[LDA] CaMnAsH (space group P4/nmm), (100) surface, 7.6 Å film: DOS near EF (about ±0.2 eV) = 0.574 states/eV per atom, spin polarisation of the electronic states near the Fermi level = -32.45 %, largest atomic spin magnetic moment = 3.244 μ_B
[PBEsol] Mg4La5Al(110) surface (space group P4/mmm), 8.2-Å-thick slab: DOS near EF (about ±0.2 eV) = 1.001 states/eV per atom
[vdW-DF2] Ca4Mg(110) surface (space group P-421c), 5.0-Å-thick slab (remark: doubtful): DOS near EF (about ±0.2 eV) = 1.207 states/eV per atom
[r2SCAN+D3(BJ)] NbTi2SnS8 (space group C2), 2D sheet, 1-layer: DOS near EF (about ±0.2 eV) = 0.358 states/eV per atom
[WC] Sr3NiAg (space group C2/m), (110) surface, 12.0 Å film: DOS near EF (about ±0.2 eV) = 0.759 states/eV per atom
[PBEsol] AlB2-type TaB2(10-11) surface (space group P6/mmm), 12.4-Å-thick slab: DOS near EF (about ±0.2 eV) = 0.236 states/eV per atom
[HSE06] HfMoAs(10-10) surface (space group P-62m), 6.1-Å-thick slab: DOS near EF (about ±0.2 eV) = 0.492 states/eV per atom
[r2SCAN] TaWSi4(110) surface (space group P4/mmm), 11.4-Å-thick slab: DOS near EF (about ±0.2 eV) = 0.502 states/eV per atom